When the (12$\bar{3}$2) face of KBO$_{2}$ (R$\bar{3}$c) is calculated with r²SCAN, the surface energy per unit area is 0.4 J/m2.

When ZnSb2 (P21/c) (temperature: 600, bands: hse06, carriers: electrons, doping: 19) is calculated with phonons at Γ and the response to a field (r2SCAN), the relative permittivity ε$_{r}$ (static, AMSET input) is 15.0 and the ħω_po is 17 meV.

We ran r²SCAN on In$_{4}$S$_{3}$ (C2/m) and found that its elastic shear modulus is 13 GPa and its elastic modulus (E) is 34 GPa.

When TcMoSc$_{5}$C$_{7}$ (Amm2) is calculated with r²SCAN, the V/N is 12 Å³ per atom.